Computed values

PBEsol on r2SCAN+rVV10 geometries run on a free-standing (110) film of 8 cation layers cut from polar orthorhombic (Pca21) Hf0.5Zr0.5O2, polar axis c, Hf and Zr in alternate planes, with 1 × (O replaced by 2 Cl) on each face per 37 Å² cell (remark: not checked against measurements) finished: surface energy (mean of both faces, relative to the crystal and free HCl and H2O at 0 K) = 0.54 J/m2, energy relative to the bulk monoclinic (P21/c) phase and free HCl and H2O at 0 K = 210.5 meV per cation, energy of the crystal that it was cut from relative to the bulk monoclinic (P21/c) phase = 55.8 meV per cation, energy change from the bare film (per O replaced by 2 Cl, taking up HCl and giving off H2O, negative if favorable) = -2.418 eV, magnitude of the difference between its faces' vacuum levels = 0.00 eV
r2SCAN ΔSCF on r2SCAN+rVV10 geometries run on dried a-SiO₂ slab with a free OH coverage of 1.4 nm⁻² and strained Si exposed at the surface, O atom (bonded to C and Hf, and to Si of the surface; O-C 1.43 Å, O-Hf 2.09 Å, O-surface Si 1.85 Å) of intact adsorbed Hf(OMe)4, coverage 0.69 per nm² (remark: not checked against measurements; one small patch, and a learned potential made the glass; the surface is metastable, as it has a lower form; at best metastable, as a reacted form is lower) finished: core-level O 1s binding-energy shift (relative to O bonded to C and Hf in gaseous Hf(OMe)4) = 1.98 eV, initial-state part of the O 1s shift (relative to O bonded to C and Hf in gaseous Hf(OMe)4) = 2.57 eV, final-state (screening) part of the O 1s shift (relative to O bonded to C and Hf in gaseous Hf(OMe)4) = -0.59 eV
DFT (r2SCAN) run on V_O near the interface of orthorhombic Hf₀.₅Zr₀.₅O₂ with its (100) face on amorphous SiO₂, 4.6 Å into the amorphous SiO2 from interface 2, at a site bonded to 2 Si (remark: one site in one model; a metastable level in HSE06; the same calculation in HSE06 missed its lab check) finished: transition level above valence band of orthorhombic Hf0.5Zr0.5O2 (+1/0) = 0.01 eV
DFT (r2SCAN) run on Zn segregant at the coincidence interface between Rh(111) and β-Si₃N₄(0001), one solute atom per 1.56 nm², matched at 25:3 surface cells, rotated by 30°, Si3N4 strained by 2% and 2% (remark: not checked against measurements; an idealized interface, with no sites tried inside the Si3N4; the host has moments that may be an artifact) finished: free-surface segregation energy from a substitutional site in bulk Rh (negative if bound) (solute on the Rh fracture surface) = -0.51 eV